First-principles data

L12 TaRh3
functional: PBEsol+DMFT
largest persistent d-electron local moment in the paramagnet: 0.065 μB
largest instantaneous d-shell moment m_inst: 1.263 μB
quasiparticle mass enhancement 1/Z: 1.130

orthorhombic ZrHfCrSe (space group #51), (2,2) superlattice
functional: PBEsol+DMFT
remark: doubtful: the result may owe much to the strain of another method's geometry
largest persistent d-electron local moment in the paramagnet: 3.765 μB
largest instantaneous d-shell moment m_inst: 3.971 μB

tetragonal OsMnSn4 (space group #97)
functional: PBEsol+DMFT
largest persistent d-electron local moment in the paramagnet: 2.785 μB
largest instantaneous d-shell moment m_inst: 3.087 μB

tetragonal LaCoIn2Bi (space group #123)
functional: PBEsol+DMFT
largest persistent d-electron local moment in the paramagnet: 0.168 μB
largest instantaneous d-shell moment m_inst: 1.333 μB
quasiparticle mass enhancement 1/Z: 1.143

orthorhombic LaYMnRh2 (space group #59), (2,2) superlattice
functional: PBEsol+DMFT
largest persistent d-electron local moment in the paramagnet: 3.856 μB
largest instantaneous d-shell moment m_inst: 3.962 μB

monoclinic CuPtCo2O4 (space group #10), (1,1) superlattice
functional: PBEsol+DMFT
largest persistent d-electron local moment in the paramagnet: 0.221 μB
largest instantaneous d-shell moment m_inst: 1.109 μB
quasiparticle mass enhancement 1/Z: 1.172

monoclinic Na2NbCl2Br4 (space group #12)
functional: PBEsol+DMFT
largest persistent d-electron local moment in the paramagnet: 0.939 μB
largest instantaneous d-shell moment m_inst: 1.641 μB

hexagonal Sc2Co3Ir3B4 (space group #191), (1,1) superlattice
functional: PBEsol+DMFT
largest persistent d-electron local moment in the paramagnet: 0.272 μB
largest instantaneous d-shell moment m_inst: 1.421 μB
quasiparticle mass enhancement 1/Z: 1.316

CrRu2ZnGa (space group P4/mmm), 1 + 1 superlattice
functional: PBEsol+DMFT
largest persistent d-electron local moment in the paramagnet: 1.516 μB
largest instantaneous d-shell moment m_inst: 2.481 μB
quasiparticle mass enhancement 1/Z: 2.255

Ti4PdCu (space group Cmmm)
functional: PBEsol+DMFT
largest persistent d-electron local moment in the paramagnet: 0.103 μB
largest instantaneous d-shell moment m_inst: 1.672 μB
quasiparticle mass enhancement 1/Z: 1.162

Ti2Si (space group I4/mcm)
functional: PBEsol+DMFT
largest persistent d-electron local moment in the paramagnet: 0.089 μB
largest instantaneous d-shell moment m_inst: 1.645 μB
quasiparticle mass enhancement 1/Z: 1.170

orthorhombic ScCoZn (space group #74)
functional: PBEsol+DMFT
largest persistent d-electron local moment in the paramagnet: 0.186 μB
largest instantaneous d-shell moment m_inst: 1.419 μB
quasiparticle mass enhancement 1/Z: 1.265

tetragonal MoWCoNi (space group #129), (1,1) superlattice
functional: PBEsol+DMFT
largest persistent d-electron local moment in the paramagnet: 0.405 μB
largest instantaneous d-shell moment m_inst: 1.754 μB
quasiparticle mass enhancement 1/Z: 1.514

hexagonal MoAl5 (space group #182)
functional: PBEsol+DMFT
largest persistent d-electron local moment in the paramagnet: 0.017 μB
largest instantaneous d-shell moment m_inst: 1.726 μB
quasiparticle mass enhancement 1/Z: 1.058

rhombohedral Zr2Fe3W (space group #166)
functional: PBEsol+DMFT
largest persistent d-electron local moment in the paramagnet: 0.805 μB
largest instantaneous d-shell moment m_inst: 1.986 μB
quasiparticle mass enhancement 1/Z: 1.849

A15 Cr3Ge
functional: PBEsol+DMFT
largest persistent d-electron local moment in the paramagnet: 0.183 μB
largest instantaneous d-shell moment m_inst: 1.961 μB
quasiparticle mass enhancement 1/Z: 1.284